First-principles data

At the rev-vdW-DF2//r2SCAN+rVV10 level, a neutral Pb atom on Ge's site in clean Ge(001)-2×1 (1.28 nm² cell) (remark: r2SCAN+rVV10 missed its lab check; includes a rearrangement of the surface) shows a segregation energy from the ninth atomic layer to the third atomic layer (under a dimer row) (negative if favourable) of -0.30 eV and a segregation energy from the ninth atomic layer to the fourth atomic layer (under a dimer row) (negative if favourable) of -0.10 eV.